Simulation summary

gas-phase dissociative ionization e⁻ + InCl2(SMe) → InCl(SMe) + Cl⁺ + 2 e⁻ by PBE0-D3(BJ)//ωB97X-D3(BJ) (remark: not checked against measurements) -> 0 K thermochemical threshold energy 16.68 eV
InGaZnO4 quenched into the amorphous state at 3 K ps⁻¹, Zn atom (bonded to 4 O; 3.82 Å from the defect) at interstitial H (charge -1; as H on metal; nearest metals In at 1.8 Å, Zn at 1.9 Å, Zn at 2.1 Å, Zn at 2.3 Å and In at 3.2 Å) by HSE06 on r2SCAN geometries (remark: such values missed their lab check; a learned potential made the glass; usually not the lowest form at this charge; includes a lasting rearrangement of the glass) -> ⁶⁷Zn NQCC (C_Q) -24.5 MHz
antipolar orthorhombic (Pbca) ZrO2 with Si on 6.25% of the cation sites, clamped to the polar phase's (001) plane at +1% biaxial strain, in its own lowest orientation, one quasi-random Zr30Si2O64 cell by DFT-LDA (remark: not checked against measurements) -> E_rel (reference: monoclinic film) 61.2 meV per formula unit
gas-phase dissociation BMe3(NMe3) → BMe2(NMe3) + CH3 by r2SCAN-D4//ωB97X-D3(BJ) (remark: not checked against measurements) -> bond strength (BDE, 0 K) 3.65 eV